Simulation summary

Q: What does DFT-PBEsol give for AsIMg2 (R3m) (-1.5% biaxial strain parallel to (0001))?
A: The total energy per atom referenced to zero strain is 3.784 meV atom⁻¹ and the ⟨σ_∥⟩ (tension positive) is -1.312 GPa.

Task: estimate the rev-vdW-DF2 result for SbNiO3 (P4mm).
Answer: formation energy from the elements -1.1 eV per atom

Task: estimate the DFT (r2SCAN) result for Cs2F6Pb (Fm-3m).
Answer: computed E_g (direct) 4.506 eV

Q: What does DFT-PBEsol give for C (Ia-3) ((110)-plane biaxial strain: +2.4%, cell clamped out of plane)?
A: The electron effective mass is 0.43 m_0.
As measured, unstrained C (diamond, Fd-3m) has an electron mass of 0.386 m_e (single crystal, conductivity, time-resolved cyclotron resonance).

Q: What does DFT-PBE give for ordered GaP0.2As0.8 (I-4) (-0.75% biaxial strain parallel to (001))?
A: The volume is 23 Å³/atom.

Q: What does BLYP give for ordered Si0.5Sn0.5 (P3m1)?
A: The volume is 30 Å³/atom.

Task: estimate the PET-MAD-S 1.6 (machine-learned potential) result for K2O6TaV (P4/mmm) (remark: without LO-TO splitting).
Answer: highest-frequency Γ mode without LO–TO splitting 755 1/cm

Task: estimate the HSEsol result for a two-dimensional (2D) nanosheet of GeS (in-plane uniaxial ε = +2.4%, ⊥ shortest lattice translation).
Answer: EA 3.2 eV

Q: What does PET-OMat-S (machine-learned potential) give for Fe4TiY (F-43m)?
A: The lowest optical-branch frequency at the BZ center (negative for an imaginary mode) is 158.0 1/cm.

Task: estimate the PW91 result for a two-dimensional (2D) nanosheet of S2Se2TaW (remark: doubtful: it includes the strain energy of another functional's geometry).
Answer: formation energy from the elements -0.8 eV per atom

Task: estimate the DFT-PBE result for Au4In2Rb (I4/mcm).
Answer: near-Fermi-level density of states (DOS, window half-width ≈ 0.4 eV) 0.363 states/eV per atom

Q: What does PET-MAD-S 1.6 (machine-learned potential) give for P2SrZn2 (P-3m1) (+1.5% shear deformation between [11-20] and [0001])?
A: The total energy per atom referenced to zero strain is 0.626 meV atom⁻¹ and the shear stress component is 0.612 GPa.

Q: What does DFT-PBE give for Cd4PbSe5 (Imm2) (+1.5% biaxial strain parallel to (010))?
A: The hole eff. mass (directional harmonic avg.) is 2.034 m_0, the total energy per atom referenced to zero strain is 1.923 meV atom⁻¹ and the ⟨σ_∥⟩ (tension positive) is 0.743 GPa.

Task: estimate the DFT (r2SCAN) result for NaNbO3 (R3c).
Answer: Voigt–Reuss–Hill shear modulus 52.32 GPa, aggregate Young's modulus Y (VRH) 136.9 GPa, energy per atom referenced to the R-3 structure -1.45 meV atom⁻¹, Poisson's ratio (Voigt–Reuss–Hill average) 0.308 and polycrystalline longitudinal sound velocity 6.440 km s⁻¹

Q: What does DFT (LDA) give for a two-dimensional (2D) nanosheet of PS4Ti (in the CrPS4 lattice)?
A: The near-Fermi-level density of states (DOS, window half-width ≈ 0.2 eV) is 0.404 states/eV per atom, the spin polarization near the Fermi level is -0.21 % and the largest local spin magnetic moment μ_spin is 0.418 μ_B.

Q: What does PET-OMat-S (machine-learned potential) give for BiFeO2S (P4mm) (+4.5% uniaxial strain along [110])?
A: The volume is 17 Å³/atom.

Q: What does PET-MAD-S 1.6 (machine-learned potential) give for ordered Mg0.75Zn0.25O (Pm-3m) (+0.8% biaxial strain parallel to (001))?
A: The total energy per atom referenced to zero strain is 1.160 meV atom⁻¹ and the ⟨σ_∥⟩ (tension positive) is 2.409 GPa.

Q: What does MACE-MPA-0 (machine-learned potential) give for Ge2NiPt2 (Amm2)?
A: The volume is 15 Å³/atom.

Q: What does DFT-PBE give for a two-dimensional (2D) nanosheet of Cl2Co (uniaxial Δa/a_0 = +4%, with a the shortest lattice vector)?
A: The magnetic moment per atom is 1.0 μB per atom.

Q: What does vdW-DF2 give for O3PbSn (Pca21) (remark: doubtful: it includes the strain energy of another functional's geometry)?
A: The formation energy from the elements is -1.4 eV per atom.

Task: estimate the DFT-PBEsol result for Fe2Te3 (P-31c) (remark: doubtful).
Answer: formation energy from the elements -0.1 eV per atom

Task: estimate the mBJ result for NiO (R-3m).
Answer: largest local spin magnetic moment μ_spin 1.735 μ_B
When it is measured, the ordered moment is 1.8 μB (NaCl type, rhombohedrally distorted, for Ni).

Q: What does RPBE give for CoAgAl (I4mm) (-1.6% uniaxial strain along [001])?
A: The average Fermi velocity is 4.327 10⁵ m/s.

Task: estimate the GFN1-xTB (tight binding) result for Bi5SbTe6 (P3m1).
Answer: elastic modulus C44 52.78 GPa